First-principles data

[DFT-PBEsol] α-cristobalite SiO2(101) slab bearing 4.9 single silanols (≡Si-OH) per square nanometer of surface, band of the O-H stretch of OH bonded to Si (2 modes per cell) at the reacting site after the step Hf-O-H* + HfCl4 → Hf-O-HfCl3* + HCl (earlier: HfCl4 binds at O-H and loses Cl as HCl, then H2O replaces the grafted group's Cl with OH, releasing HCl (three times)), cell area 1.6 nm² (remark: not checked against measurements; the product may have lower forms): per-cell infrared absorption intensity for light polarized normal to the surface = 14 km/mol